DFT results

SnGe$_{3}$Se$_{4}$ in R$\bar{3}$m was studied in WC, where its calculated band gap equals 0.00 eV.
AgCO$_{3}$ in R$\bar{3}$c (+2% (0001) biaxial strain) was studied in SCAN, where its density of states within about 0.2 eV of the Fermi level equals 0.479 states/eV per atom.
Within HSE06, Si$_{3}$Ge$_{5}$ in R3m (+3% (0001) biaxial strain) is found to have a strain normal to the (0001) plane of -0.924 %.
YAs in Pm-3m (on the lattice of YSb) was studied in MS2, where its density of states within about 0.2 eV of the Fermi level equals 0.448 states/eV per atom.
Within SG4, Zr$_{2}$NbSi$_{2}$ in P4/mbm (uniaxial [110] strain of -1.2%) is found to have a density of states within about 0.2 eV of the Fermi level of 0.407 states/eV per atom, an energy relative to the unstrained cell of 2.282 meV/atom and a uniaxial stress, positive in tension of -3.317 GPa.
MgCd$_{2}$SSe$_{2}$ in P3m1 was studied in PBEsol, where its volume equals 20.8 Å³/atom.
Within HSE06, InAl2GaSb3As in Pm (+1% biaxial strain in the (001) plane) is found to have a volume of 29.3 Å³/atom.
CuO2 in P42/mnm was studied in rev-vdW-DF2, where its calculated band gap equals 0.00 eV.
Cr$_{8}$Os in I4/mmm was studied in PBEsol, where its volume equals 11.5 Å³/atom.
IrRh2CoAl4 in R-3m was studied in optB88-vdW (remark: doubtful: it includes the strain energy of another functional's geometry), where its formation energy equals -0.89 eV/atom.
Within MEAM (force field), Mn$_{3}$Fe$_{4}$ in I4/mmm (remark: without LO-TO splitting) is found to have a highest zone-center phonon of 260 cm-1.
Within PBEsol, Sc$_{5}$RhNi$_{4}$ in P4/mmm is found to have a density of states within about 0.2 eV of the Fermi level of 0.598 states/eV per atom.
Ti$_{4}$CN$_{3}$ in Cmmm (uniaxial [010] strain of +1.6%) was studied in GFN1-xTB (tight binding), where its volume equals 9.4 Å³/atom.
BeZnSn2As4 in I-42m was studied in MACE-MPA-0 (machine-learned potential), where its bulk modulus equals 64 GPa.
SrAg$_{2}$SnS$_{4}$ in I222 was studied in r2SCAN, where its formation energy equals -0.88 eV/atom.
Within PBEsol, Ta3W3Ti2 in Immm is found to have a density of states within about 0.2 eV of the Fermi level of 1.081 states/eV per atom, a shear modulus (Hill average) of 69.76 GPa, a Young's modulus (Hill average) of 188.6 GPa, a Poisson's ratio (Hill average) of 0.352, a longitudinal speed of sound in a polycrystal of 4.514 km/s and a transverse speed of sound in a polycrystal of 2.157 km/s.